α-cristobalite SiO2(101) with 4.9 single Si-OH groups per nm², reaction O-H* + FeCp2 → O-Fe(C5H5)* + CpH (first ligand exchange), 1.63 nm² cell / r²SCAN+rVV10 (remark: a structure isn't fully relaxed; its electronic state is in doubt) / Bader charge of reacting O (TS): -1.45 e / Bader charge of reacting H (TS): 0.46 e / Bader charge of reacting Fe (TS): 1.03 e